Formula	Space group	System	Theory	Remark	Result
HfZrTaSe6	P3m1	Nb substituting for Ta, 1 in 4	HSE06+D3(BJ)	-	near-Fermi-level density of states (DOS, window half-width ≈ 0.4 eV) 0.226 states/eV per atom
W3SnS7Se	P3m1	As substituting for S (site 7 of 7), 1 in 21	rev-vdW-DF2	-	near-Fermi-level density of states (DOS, window half-width ≈ 0.4 eV) 0.178 states/eV per atom
Au16Cu15Mo	I4/mmm	-	r2SCAN meta-GGA	-	near-Fermi-level density of states (DOS, window half-width ≈ 0.4 eV) 0.372 states/eV per atom
Ba3V2O3S4	P63	-	DFT (PBEsol)	-	near-Fermi-level density of states (DOS, window half-width ≈ 0.4 eV) 0.270 states/eV per atom; spin polarisation in the vicinity of the Fermi level 69.01 %; largest atomic spin magnetic moment 1.478 Bohr magnetons
fluorite-type NpH2	-	-	r2SCAN meta-GGA	not the ground state; doubtful: the cells may be in different spin or electronic states, so their differences needn't come from the stated change	near-Fermi-level density of states (DOS, window half-width ≈ 0.4 eV) 0.946 states/eV per atom; spin polarisation in the vicinity of the Fermi level 64.08 %; largest atomic spin magnetic moment 3.024 Bohr magnetons
In3Se3S	R-3m	-	DFT (PBEsol)	-	near-Fermi-level density of states (DOS, window half-width ≈ 0.4 eV) 0.321 states/eV per atom; modulus of rigidity (Hill average) 9.59 GPa; VRH-averaged elastic modulus E 27.17 GPa; maximum zone-centre vibrational frequency of the computational cell 260.1 cm^-1; alloy formation enthalpy from the Fd-3m parent compounds In3S4 and In3Se4 3.920 meV atom⁻¹; Poisson's ratio (Voigt–Reuss–Hill average) 0.416
MoPd2	Immm	-	AM05	-	near-Fermi-level density of states (DOS, window half-width ≈ 0.4 eV) 0.671 states/eV per atom
Sc4RhZnGa2	R-3m	-	AM05	-	near-Fermi-level density of states (DOS, window half-width ≈ 0.4 eV) 0.572 states/eV per atom